Task: estimate the r²SCAN+rVV10 result for Ga2NiMg (#63).
Answer: net spin moment 0.0 Bohr magnetons per atom

Task: estimate the r²SCAN+rVV10 result for Al2ZnGeSb4 (#111).
Answer: calculated bandgap 0.0 eV

Task: estimate the r²SCAN result for PbPdTi2 (#129) (remark: the magnetic order is undecided).
Answer: highest magnetic moment on any atom 0.95 μ_B, μ_0M 0.00 T, magnitude of the spin polarisation P at the Fermi energy 0.00 % and min(E_non-FM) − E_FM -3.7 meV per magnetic atom

Q: What does r²SCAN give for BiIrSb (#14)?
A: The net spin moment is 0.0 Bohr magnetons per atom.